First-principles data

[PBEsol] intermetallic VCr4Al(101) surface (space group P4/mmm), 5.5-Å-thick slab: workfunction = 4.1 eV
[r2SCAN] intermetallic Au2Al(010) surface (space group Cmc21), 4.4-Å-thick slab: mean NN distance = 2.535 Å, film thickness (nucleus to nucleus) = 2.834 Å, minimum atomic pair distance r_min = 2.509 Å
[PBEsol] intermetallic Co2Ni3Al3 (space group Amm2): heat of formation = -0.5 eV atom⁻¹
[M08-HX] Cd2HgS3 (cadmium mercury sulfide) (space group Cmc21): calculated energy gap = 3.8 eV